{"formula": "Ru(101̄0) (clean surface)", "case": "full inhibitor layer of butanethiol (bound by BuSH → C4H9S* + ½ H2), 6.5 molecules per nm² in a 0.92 nm² surface cell", "xc": "r²SCAN+rVV10", "remark": "this method missed its lab check on layers' densities and losses; its electronic state is in doubt", "average reaction energy per molecule [eV]": -2.24}
{"formula": "bare W₂N(001) isostructural with tetragonal β-Mo₂N", "case": "full inhibitor layer of (dimethylamino)trimethylsilane (bound by SiMe3(NMe2) → SiC5H14N* + ½ H2), 2.0 molecules per nm² in a 1.46 nm² surface cell", "xc": "optB88-vdW//r²SCAN+rVV10", "remark": "r2SCAN+rVV10 missed its lab check on layers' densities and losses; its electronic state is in doubt; the slab has a lower form", "average reaction energy per molecule [eV]": -1.55}
{"formula": "Si0.5Ge0.5(100), with OH on each dimer's Si and H on its Ge, on alternate sides of the row", "case": "full inhibitor layer of aniline (bound by aniline → C6H6N* + H*, opening a bond of the surface), 1.22 nm² cell, 3.3 molecules per nm²", "xc": "optB88-vdW//r²SCAN+rVV10", "remark": "r2SCAN+rVV10 missed its lab check on layers' densities and losses; this layer may not form", "average reaction energy per molecule [eV]": -0.69}